Computed values

According to r²SCAN+D3(BJ), a V<sub>Cl</sub><sup>0</sup> center in BrCl (bromine monochloride) [Cmcm, no. 63] (periodic cell with 32 atoms) has an average nearest-neighbor outward relaxation at the defect site of -1.038 Å and a max. displacement of host atoms of 1.937 Å.

According to r²SCAN, a neutral Y-on-Nb antisite in YNbAsO [P4/nmm] (32-atom cell) has an average nearest-neighbor outward relaxation at the defect site of 0.102 Å and a max. displacement of host atoms of 0.130 Å.

At the r²SCAN level, an Y<sub>Sc</sub><sup>0</sup> center (site 2 of 2) in YSc<sub>3</sub>Al<sub>2</sub>N<sub>6</sub> [C2/m, no. 12] (periodic cell with 36 atoms) shows an average nearest-neighbor outward relaxation at the defect site of 0.083 Å and a max. displacement of host atoms of 0.112 Å.

According to r²SCAN, an As<sub>Sb</sub><sup>0</sup> center (site 4 of 4) in InGa<sub>4</sub>AsSb<sub>4</sub> [R3m, no. 160] (periodic cell with 30 atoms) has an average nearest-neighbor outward relaxation at the defect site of -0.135 Å and a max. displacement of host atoms of 0.158 Å.

At the r²SCAN level, an In<sub>Te</sub><sup>0</sup> center in rock-salt indium monotelluride (periodic cell with 32 atoms) shows an average nearest-neighbor outward relaxation at the defect site of -0.070 Å and a max. displacement of host atoms of 0.070 Å.

At the r²SCAN level, a neutral Pd vacancy (site 1 of 3) in Pd5Au2Cu [Pbam] (32-atom cell) shows an average nearest-neighbor outward relaxation at the defect site of -0.034 Å and a max. displacement of host atoms of 0.073 Å.

According to r²SCAN, a V<sub>C</sub><sup>0</sup> center in Ba<sub>2</sub>IrAgC [P4/mmm, no. 123] (periodic cell with 30 atoms) has an average nearest-neighbor outward relaxation at the defect site of 0.065 Å and a max. displacement of host atoms of 0.065 Å.

According to r²SCAN, a V<sub>Cu</sub><sup>0</sup> center in AuCu<sub>2</sub>InS<sub>4</sub> [I-42m, no. 121] (periodic cell with 32 atoms) has an average nearest-neighbor outward relaxation at the defect site of 0.003 Å and a max. displacement of host atoms of 0.266 Å.

According to r²SCAN, a V<sub>Cl</sub><sup>0</sup> center in Fr<sub>2</sub>ScInCl<sub>6</sub> [Fm-3m, no. 225] (periodic cell with 30 atoms) has an average nearest-neighbor outward relaxation at the defect site of -0.254 Å and a max. displacement of host atoms of 0.997 Å.

According to r²SCAN+D3(BJ), a Sb<sub>Se</sub><sup>0</sup> center (6-fold site) in Sb<sub>2</sub>Se [P-3m1, no. 164] (periodic cell with 36 atoms) has an average nearest-neighbor outward relaxation at the defect site of 0.036 Å and a max. displacement of host atoms of 0.246 Å.

According to r²SCAN, an Al<sub>Co</sub><sup>0</sup> center (site 3 of 3) in Co<sub>6</sub>AlGe [P4/mmm, no. 123] (periodic cell with 32 atoms) has an average nearest-neighbor outward relaxation at the defect site of 0.064 Å and a max. displacement of host atoms of 0.127 Å.

According to r²SCAN+D3(BJ), a Se<sub>Ga</sub><sup>0</sup> center in In<sub>3</sub>GaTeSe<sub>3</sub> [Pmn2<sub>1</sub>, no. 31] (periodic cell with 32 atoms) has an average nearest-neighbor outward relaxation at the defect site of 0.257 Å and a max. displacement of host atoms of 1.046 Å.

At the PBEsol level, a Si<sub>Co</sub><sup>0</sup> center in Hf<sub>3</sub>Co<sub>4</sub>Si<sub>4</sub> [Immm, no. 71] (periodic cell with 33 atoms) shows an average nearest-neighbor outward relaxation at the defect site of 0.028 Å and a max. displacement of host atoms of 0.192 Å.

At the r²SCAN level, a V<sub>Sn</sub><sup>0</sup> center in AgSn<sub>4</sub> [C2/m, no. 12] (periodic cell with 30 atoms) shows an average nearest-neighbor outward relaxation at the defect site of -0.102 Å and a max. displacement of host atoms of 0.670 Å.

At the r²SCAN level, a Mn<sub>Ta</sub><sup>0</sup> center in TaVMn<sub>2</sub>Ir<sub>2</sub>Al<sub>2</sub> [P-4m2, no. 115] (periodic cell with 32 atoms) (remark: doubtful: the run may have ended in a false, metastable or unconverged electronic or spin state) shows an average nearest-neighbor outward relaxation at the defect site of -0.002 Å and a max. displacement of host atoms of 0.045 Å.

At the r²SCAN level, a V<sub>Ba</sub><sup>0</sup> center in Ba<sub>2</sub>LaFe<sub>3</sub>O<sub>9</sub> [P-3m1, no. 164] (periodic cell with 45 atoms) shows an average nearest-neighbor outward relaxation at the defect site of 0.036 Å and a max. displacement of host atoms of 0.076 Å.